First-principles data

- IGZO (space group P2/m, #10), substitutional vanadium on the Ga site, Ga and Zn ordered in rows, charge +1, spin 1/2, about Cs symmetry, nucleus: O with 1 V at 1.92 Å and 3 In at 2.21 to 2.29 Å, 1.92 Å from the atom with the most spin: r²SCAN on HSE06 geometries eQV_zz/h at the ¹⁷O nucleus -0.94 MHz, integrated spin magnetization in the atom's Voronoi volume 0.022 electrons
- the reaction CH3CH(CH2)CH3* → CH3CH(CH2)CH2* + H* on Al/Ir-terminated IrAl(110): RPBE//rev-vdW-DF2 (remark: not checked against measurements) ΔE_r (each adsorbed species calculated separately) -0.10 eV
- layered hexagonal AlN alloyed with Mg and Sn (12.5% and 12.5% of the cation sublattice, respectively), flat layers imposed, unstressed, disorder represented by a single Al36Mg6Sn6N48 quasirandom cell: r²SCAN+rVV10 (remark: not checked against measurements) energy referenced to the wurtzite polymorph 213.9 meV per formula unit
- surface step AlH2(N(CH3)3)* → AlH(N(CH3)3)* + H* on the Al/Co-terminated CoAl(110) surface: rev-vdW-DF2 (remark: this method puts whole depositions too far uphill) ΔE_r (each adsorbed species calculated separately) -0.37 eV